Calculated properties

crystal  symmetry  case  theory  remark  formation energy per atom [eV per atom]
zirconium vanadium selenide (Zr2VSe6)  #12  -  rVV10  -  -1.03
ZrSeTe  P21/m  sheet, 1 layer  r2SCAN  doubtful: it includes the strain energy of another functional's geometry  -1.30
CsRbCdPb intermetallic  #40  -  LDA  doubtful: it includes the strain energy of another functional's geometry  -0.19
Li3SbS4  #31  -  PET-OMAD-S (machine-learned potential)  -  -0.85
BaMgCu intermetallic  #129  -  r2SCAN-L  doubtful: it includes the strain energy of another functional's geometry  -0.05
strontium telluride (SrTe3)  #113  -  HSE06  doubtful: it includes the strain energy of another functional's geometry  -0.88
La3Zn2Sn2 intermetallic  #71  -  WC  doubtful: it includes the strain energy of another functional's geometry  -0.58
Ca3SiO  #74  -  AM05  -  -1.56
BaSrAgBi  F-43m  -  PET-OMat-S (machine-learned potential)  -  -0.64
zirconium tungsten silicide (Zr2WSi2)  #127  -  HSE06  doubtful: it includes the strain energy of another functional's geometry  -0.83
ordered LaSe0.75S0.25  #221  -  PBEsol  -  -2.07
Pd5Au2Cu intermetallic  #139  -  PET-MAD-S 1.6 (machine-learned potential)  -  -0.07
LaPdNiSb2  P4/nmm  -  LDA  doubtful: it includes the strain energy of another functional's geometry  -0.84
niobium iron telluride (NbFe2Te3)  #11  ultrathin sheet, 1-layer  LDA  doubtful: it includes the strain energy of another functional's geometry  -0.07
VPdS2  P-6m2  -  r2SCAN  -  -0.84
Sr2Ag3Au3Ga8  Immm  -  MACE-MPA-0 (machine-learned potential)  -  -0.33